Simulation summary

Within GGA-PBEsol, rhombohedral Zr2AuAl3 (R-3m, No. 166) is found to have an electronic density of states near the Fermi level (within about 0.4 eV) of 0.716 states/eV per atom.
Within r2SCAN meta-GGA, a substitutional In impurity at the Zn site (5-fold site) in tetragonal BaPtZn3 (I4mm, No. 107) (1 out of 15) is found to have an electronic density of states near the Fermi level (within about 0.4 eV) of 0.484 states/eV per atom.